DFT results

With r2SCAN, we obtain for MoFe2Rh5 (I4/mmm) an optical absorption per unit volume of a small spherical particle in water between 400 and 700 nm of 6.6 μm²/μm³ and an optical absorption per unit volume of a small spherical particle in water between 700 and 1350 nm of 1.9 μm²/μm³.
With r2SCAN, we obtain for LaPdP (P-6m2) an optical absorption per unit volume of a small spherical particle in water between 400 and 700 nm of 13 μm²/μm³ and an optical absorption per unit volume of a small spherical particle in water between 700 and 1350 nm of 1.8 μm²/μm³.
With r2SCAN, we obtain for YZrPt2 (P21/m) an optical absorption per unit volume of a small spherical particle in water between 400 and 700 nm of 15 μm²/μm³ and an optical absorption per unit volume of a small spherical particle in water between 700 and 1350 nm of 7.2 μm²/μm³.
With r²SCAN+U, we obtain for Ba4CrTa3O12 (Im-3m) an optical absorption per unit volume of a small spherical particle in water between 400 and 700 nm of 2.0 μm²/μm³ and an optical absorption per unit volume of a small spherical particle in water between 700 and 1350 nm of 24 μm²/μm³.
Calculations on Sc2Rh5ZnSi2 (P4/mbm) with r2SCAN yield an optical absorption per unit volume of a small spherical particle in water between 400 and 700 nm of 17 μm²/μm³ and an optical absorption per unit volume of a small spherical particle in water between 700 and 1350 nm of 4.0 μm²/μm³.
Calculations on Ru2ZnGe (Fm-3m) with r2SCAN yield an optical absorption per unit volume of a small spherical particle in water between 400 and 700 nm of 18 μm²/μm³ and an optical absorption per unit volume of a small spherical particle in water between 700 and 1350 nm of 8.7 μm²/μm³.
With r2SCAN, we obtain for Ni3Cu2 (R-3m) an optical absorption per unit volume of a small spherical particle in water between 400 and 700 nm of 17 μm²/μm³ and an optical absorption per unit volume of a small spherical particle in water between 700 and 1350 nm of 3.9 μm²/μm³.
Calculations on Hf6AlP2 (P-62m) with r2SCAN yield an optical absorption per unit volume of a small spherical particle in water between 400 and 700 nm of 15 μm²/μm³ and an optical absorption per unit volume of a small spherical particle in water between 700 and 1350 nm of 3.1 μm²/μm³.
With r2SCAN, we obtain for PdGa6Al (C2/m) an optical absorption per unit volume of a small spherical particle in water between 400 and 700 nm of 8.1 μm²/μm³ and an optical absorption per unit volume of a small spherical particle in water between 700 and 1350 nm of 3.0 μm²/μm³.
With r2SCAN, we obtain for face-centered cubic neodymium an optical absorption per unit volume of a small spherical particle in water between 400 and 700 nm of 17 μm²/μm³ and an optical absorption per unit volume of a small spherical particle in water between 700 and 1350 nm of 3.9 μm²/μm³.
With r2SCAN, we obtain for Ag2CdIn2 (C2/m) an optical absorption per unit volume of a small spherical particle in water between 400 and 700 nm of 8.6 μm²/μm³ and an optical absorption per unit volume of a small spherical particle in water between 700 and 1350 nm of 3.5 μm²/μm³.
With r2SCAN, we obtain for SrAgAl (P21/c) an optical absorption per unit volume of a small spherical particle in water between 400 and 700 nm of 29 μm²/μm³ and an optical absorption per unit volume of a small spherical particle in water between 700 and 1350 nm of 4.6 μm²/μm³.
Calculations on Y5Mg4Al (P4/mmm) with r2SCAN yield an optical absorption per unit volume of a small spherical particle in water between 400 and 700 nm of 18 μm²/μm³ and an optical absorption per unit volume of a small spherical particle in water between 700 and 1350 nm of 5.7 μm²/μm³.
With r2SCAN, we obtain for Mn2Ga2Si (P-3m1) an optical absorption per unit volume of a small spherical particle in water between 400 and 700 nm of 16 μm²/μm³ and an optical absorption per unit volume of a small spherical particle in water between 700 and 1350 nm of 6.1 μm²/μm³.
With r2SCAN, we obtain for Pd5Pt6Cu (Immm) an optical absorption per unit volume of a small spherical particle in water between 400 and 700 nm of 12 μm²/μm³ and an optical absorption per unit volume of a small spherical particle in water between 700 and 1350 nm of 2.2 μm²/μm³.
With r2SCAN, we obtain for Nb5Au2 (I4/mmm) an optical absorption per unit volume of a small spherical particle in water between 400 and 700 nm of 11 μm²/μm³ and an optical absorption per unit volume of a small spherical particle in water between 700 and 1350 nm of 4.6 μm²/μm³.
Calculations on CaRu2B2 (I4/mmm) with r2SCAN yield an optical absorption per unit volume of a small spherical particle in water between 400 and 700 nm of 14 μm²/μm³ and an optical absorption per unit volume of a small spherical particle in water between 700 and 1350 nm of 5.5 μm²/μm³.
With r2SCAN, we obtain for La3NiSn7 (Amm2) an optical absorption per unit volume of a small spherical particle in water between 400 and 700 nm of 14 μm²/μm³ and an optical absorption per unit volume of a small spherical particle in water between 700 and 1350 nm of 4.6 μm²/μm³.
With r2SCAN, we obtain for MgRhGe4 (I4/mcm) an optical absorption per unit volume of a small spherical particle in water between 400 and 700 nm of 11 μm²/μm³ and an optical absorption per unit volume of a small spherical particle in water between 700 and 1350 nm of 3.7 μm²/μm³.
Calculations on NdAsS (Pnma) with r2SCAN yield an optical absorption per unit volume of a small spherical particle in water between 400 and 700 nm of 12 μm²/μm³ and an optical absorption per unit volume of a small spherical particle in water between 700 and 1350 nm of 3.7 μm²/μm³.
Calculations on NbVW6 (P4/mmm) with r2SCAN yield an optical absorption per unit volume of a small spherical particle in water between 400 and 700 nm of 11 μm²/μm³ and an optical absorption per unit volume of a small spherical particle in water between 700 and 1350 nm of 4.3 μm²/μm³.
With r2SCAN, we obtain for Hf4Ni15Sn (P4/mmm) an optical absorption per unit volume of a small spherical particle in water between 400 and 700 nm of 10 μm²/μm³ and an optical absorption per unit volume of a small spherical particle in water between 700 and 1350 nm of 2.2 μm²/μm³.
Calculations on TiFeGe (I4/mmm) with r2SCAN yield an optical absorption per unit volume of a small spherical particle in water between 400 and 700 nm of 15 μm²/μm³ and an optical absorption per unit volume of a small spherical particle in water between 700 and 1350 nm of 5.4 μm²/μm³.
Calculations on Ti2Cu3Si (P6_3/mmc) with r2SCAN yield an optical absorption per unit volume of a small spherical particle in water between 400 and 700 nm of 16 μm²/μm³ and an optical absorption per unit volume of a small spherical particle in water between 700 and 1350 nm of 5.5 μm²/μm³.
Calculations on V2CrAl (P4/mmm) with r2SCAN yield an optical absorption per unit volume of a small spherical particle in water between 400 and 700 nm of 7.9 μm²/μm³ and an optical absorption per unit volume of a small spherical particle in water between 700 and 1350 nm of 2.9 μm²/μm³.
Calculations on TlSe-type InGaSe2 with r²SCAN+rVV10 yield an optical absorption per unit volume of a small spherical particle in water between 400 and 700 nm of 8.2 μm²/μm³ and an optical absorption per unit volume of a small spherical particle in water between 700 and 1350 nm of 4.4 μm²/μm³.
Calculations on antiperovskite Y3InC with r2SCAN yield an optical absorption per unit volume of a small spherical particle in water between 400 and 700 nm of 12 μm²/μm³ and an optical absorption per unit volume of a small spherical particle in water between 700 and 1350 nm of 4.4 μm²/μm³.
With r2SCAN, we obtain for SrRhPtGa2 (P4/nmm) an optical absorption per unit volume of a small spherical particle in water between 400 and 700 nm of 22 μm²/μm³ and an optical absorption per unit volume of a small spherical particle in water between 700 and 1350 nm of 5.3 μm²/μm³.
Calculations on dicopper tin trisulfide (Imm2) with r2SCAN yield an optical absorption per unit volume of a small spherical particle in water between 400 and 700 nm of 8.9 μm²/μm³ and an optical absorption per unit volume of a small spherical particle in water between 700 and 1350 nm of 4.9 μm²/μm³.
Calculations on Zr5GaSi3 (P6_3/mcm) with r2SCAN yield an optical absorption per unit volume of a small spherical particle in water between 400 and 700 nm of 14 μm²/μm³ and an optical absorption per unit volume of a small spherical particle in water between 700 and 1350 nm of 5.3 μm²/μm³.
Calculations on HfTaN (C2/m) with r2SCAN yield an optical absorption per unit volume of a small spherical particle in water between 400 and 700 nm of 16 μm²/μm³ and an optical absorption per unit volume of a small spherical particle in water between 700 and 1350 nm of 4.7 μm²/μm³.
With r2SCAN, we obtain for Rh8SnGe2 (Immm) an optical absorption per unit volume of a small spherical particle in water between 400 and 700 nm of 13 μm²/μm³ and an optical absorption per unit volume of a small spherical particle in water between 700 and 1350 nm of 3.3 μm²/μm³.